Calculated properties

PBEsol predicts that Na2TaBiO6 (R3) has a lowest Γ-point phonon frequency excluding acoustic modes (imaginary reported as negative) of 41.06 cm-1, a one-third of the trace of the high-frequency dielectric tensor of 5.954 and a polarization-averaged long-wavelength refractive index of 2.440.

WC predicts that Ru₂YbP₂ (I4/mmm) has a D(E) averaged from about 0.2 eV below to about 0.2 eV above EF of 0.766 states/eV per atom.

PBEsol+DMFT gives L10 PtV (-2% biaxial strain parallel to (001)) a max. long-lived d moment (PM state) of 0.284 Bohr magnetons, a max. instantaneous d moment of 1.913 Bohr magnetons and a quasiparticle mass enhancement of 1.343.

r2SCAN predicts that AlGa₂Ni₂ (P3̄m1) has a phonon-limited basal-plane resistivity at room temperature of 5.622 μΩ·cm, a phonon-limited resistivity along the c axis at room temperature of 6.784 μΩ·cm, an electron-phonon coupling constant λ of 0.165 and a mean free path le of conduction electrons at room temperature of 24.05 nm.

r2SCAN predicts that GaCoBa₂ (R3m) has a cell length a of 4.290 angstrom, a unit-cell edge length c of 26.80 angstrom, a density ρ of 4.704 g/cm³, an average nearest-neighbour interatomic distance of 2.894 angstrom, a distance from cobalt to the closest atom in its first coordination shell of 2.477 angstrom and a first-shell Co bond distance (max.) of 2.477 angstrom.

PBEsol gives Ti₃HfC₂N₂ (Pmmm) a lowest Γ-point phonon frequency excluding acoustic modes (imaginary reported as negative) of 172.8 cm-1, an electron-phonon coupling constant λ of 0.436 and a mean free path le of conduction electrons at room temperature of 6.930 nm.

HSE06 gives InTa₃ (P4/mmm) (+2.4% strain along [001], no Poisson relaxation) a calculated E_gap of 0.00 eV.

HSE06 predicts that Pd₅Co (P6̄2m) has a magnetic moment per atom of 0.67 Bohr magnetons per atom.

DSH+SOC predicts that half-Heusler PtTiGe (F4̄3m) (+1.5% biaxial strain parallel to (110)) has a calculated E_gap of 1.21 eV.

PBEsol gives Zn₃MgSTe₃ (Amm2) a me* of 0.10 m0.

LDA gives BiSbSeTe₂ (P2/m) a volume of 30.4 Å³/atom.

HSE06 predicts that Cr3Si (Pm-3n) (-3% biaxial strain in the (111) plane, other dimensions held) has a D(E) averaged from about 0.2 eV below to about 0.2 eV above EF of 0.464 states/eV per atom, an E_strained − E_unstrained of 44.97 meV per atom and a mean in-plane stress (negative in compression) of -23.53 GPa.

r2SCAN+D3(BJ) predicts that BiSb₃Te₆ (Cm) has a maximum zone-centre vibrational frequency of the computational cell of 170.1 cm-1 and an enthalpy of mixing ΔH_mix from the P3̄m1 end members Sb₂Te₃ and Bi₂Te₃ of 1.642 meV per atom.

PBEsol predicts that Sn₂LaMg (P4/mmm) has a C33 of 107.6 GPa, a C44 of 38.43 GPa, a VRH Poisson's ratio of 0.261, a longitudinal wave velocity of the polycrystalline aggregate of 3.978 km s⁻¹, an aggregate shear-wave velocity VS of 2.263 km s⁻¹ and a Debye temperature from elastic wave velocities of 252.7 K.

PBEsol predicts that Te₂SeSO₈ (Cm) (+1% biaxial strain parallel to (010)) has an E_strained − E_unstrained of 0.509 meV per atom and a mean in-plane stress (negative in compression) of 0.520 GPa.

vdW-DF-C09 gives Zn₃AuPt₂ (P4/mmm) (P = 3 GPa) a D(E) averaged from about 0.2 eV below to about 0.2 eV above EF of 0.254 states/eV per atom.